[OFR2] NbTiCN in Pmma: mean atomic volume = 10.3 Å³/atom
[PET-OMAD-S (machine-learned potential)] Y6SbAs3Se2 in C2: mean atomic volume = 24.3 Å³/atom
[PET-OMat-S (machine-learned potential)] ordered In0.4Al0.6P0.4Sb0.6 in R3m, at 0.5 GPa: mean atomic volume = 28.3 Å³/atom
[r2SCAN meta-GGA] BaHfAs2O8 in C2/m, at 16 GPa: mean atomic volume = 12.5 Å³/atom
[GGA-PBEsol] ordered Ti3Mo0.5W0.5Co2 in I4/mmm: mean atomic volume = 13.6 Å³/atom
[r2SCAN meta-GGA] MoTa2 in P-3m1: mean atomic volume = 17.1 Å³/atom
[r2SCAN meta-GGA] Al3AuZr3Si2 in P-62m: mean atomic volume = 17.3 Å³/atom
[optPBE-vdW] Cu2NiRh in Pmm2: mean atomic volume = 12.5 Å³/atom
[SG4] Ga5NiCoLa in Imm2: mean atomic volume = 16.4 Å³/atom
[EAM (force field)] PdAg5 in Cmmm, +1.6% biaxial strain in the (100) plane: mean atomic volume = 16.8 Å³/atom
[PET-OMat-S (machine-learned potential)] Al2CuBa in R-3m: mean atomic volume = 25.0 Å³/atom
[GFN1-xTB (tight binding)] Al4P2AsSb in Pmm2: mean atomic volume = 22.2 Å³/atom